Calculated properties

According to r2SCAN-D4//ωB97X-D3(BJ), the pre-reactive complex for the protonolysis reaction BBr2OCH3 + CH3OH → BBr(OCH3)2 + HBr in the gas phase (singlet) (remark: not checked against measurements) has a H(298 K) − ΣH(free reactants, 298 K) of -31.2 kJ mol⁻¹.
At the r2SCAN-D4//ωB97X-D3(BJ) level, the pre-reactive complex for the protonolysis reaction WBr5 + PH3 → W(PH2)Br4 + HBr in the gas phase (doublet) (remark: not checked against measurements; strong spin-orbit coupling is left out) shows a H(298 K) − ΣH(free reactants, 298 K) of -68.7 kJ mol⁻¹.
At the r2SCAN-D4//ωB97X-D3(BJ) level, the reactant complex of the gas-phase reaction Hf(CH3O)(MeCp)2(CH3) + Si(O)(OSiH3)2 → Hf(OSi(CH3)(OSiH3)2)(CH3O)(MeCp)2 (singlet; second reactant: a molecular model of a silanone, which is an Si=O; surface modeled: silica) (remark: not checked against measurements) shows a H(298 K) − ΣH(free reactants, 298 K) of -104.8 kJ mol⁻¹.
At the ωB97M-V//ωB97X-D3(BJ) level, the reactant complex of the gas-phase abstraction Ir(Me-amd)(CO)2 + CH3 → Ir(CH3NC(CH3)NCH2)(CO)2 + CH4 (doublet; Me-amd: N,N'-dimethylacetamidinate) (remark: not checked against measurements) shows a H(298 K) − ΣH(free reactants, 298 K) of -6.6 kJ mol⁻¹.
At the PBE0-D3(BJ)//ωB97X-D3(BJ) level, the product complex formed when Ti(N(CH3)2)4 is protonolyzed by HI in the gas phase to Ti(N(CH3)2)3I and HN(CH3)2 (singlet) (remark: not checked against measurements) shows a H(298 K) − ΣH(free reactants, 298 K) of -136.3 kJ mol⁻¹.
According to ωB97M-V//ωB97X-D3(BJ), the reactant complex of the gas-phase ligand exchange SiH(N(CH3)2)3 + AlCl3 → SiHCl(N(CH3)2)2 + Al(N(CH3)2)Cl2 (singlet) (remark: not checked against measurements) has a H(298 K) − ΣH(free reactants, 298 K) of -155.1 kJ mol⁻¹.
According to PW6B95-D3(BJ)//ωB97X-D3(BJ), the reactant complex of the gas-phase protolysis PtCl2(CO)2 + H2O2 → Pt(OOH)Cl(CO)2 + HCl (singlet) (remark: not checked against measurements) has a H(298 K) − ΣH(free reactants, 298 K) of -25.1 kJ mol⁻¹.
At the ωB97M-V//ωB97X-D3(BJ) level, the pre-reactive complex for the protonolysis reaction Sn(CH3O)Cl3 + CH3OH → Sn(CH3O)2Cl2 + HCl in the gas phase (singlet) (remark: not checked against measurements) shows a H(298 K) − ΣH(free reactants, 298 K) of -52.0 kJ mol⁻¹.